Crystal & Method & Shortest C-Ru distance (adsorbate C, surface Ru) [Å] & d_max(C-C) within the adsorbate [Å] & Adsorbate C–H bond length [Å] \\
\hline
cyclo-CCCCHCH adsorbed on Ru(10-15) & rev-vdW-DF2 & 2.02 & 1.52 & 1.09 \\